Simulation summary

Calculations on a (11-20) slab of NiMgO2 (space group #166) (6.0 Å thin film) with PBE yield a γ_surf of 1.82 J/m2. Calculations on the (001) surface of CoNi2Si6 (space group Immm) (5.7 Å film) with RPBE (remark: doubtful: it includes the strain energy of another functional's geometry) yield a γ_surf of 1.33 J/m2. With r2SCAN, we obtain for a (010) slab of Al3Ag (space group #166) (8.7 Å thin film) (remark: doubtful: it includes the strain energy of another functional's geometry) a γ_surf of 0.98 J/m2. Calculations on a (010) slab of Al3Cu (space group #12) (5.6 Å thin film) with r2SCAN (remark: doubtful: it includes the strain energy of another functional's geometry) yield a γ_surf of 1.08 J/m2. With MACE-MPA-0 (machine-learned potential), we obtain for the (11-20) surface of MgCdTe2 (space group R3m) (7.0 Å film) a γ_surf of 0.24 J/m2. With EAM (force field), we obtain for a (010) slab of Al6WTi (space group #12) (3.8 Å thin film) a γ_surf of 1.15 J/m2. Calculations on a (010) slab of KCO2 (space group #55) (16.6 Å thin film) with PBE yield a γ_surf of 1.38 J/m2. With PBE, we obtain for the (101) surface of Rh2Cu (space group I4/mcm) (7.3 Å film) a γ_surf of 1.25 J/m2.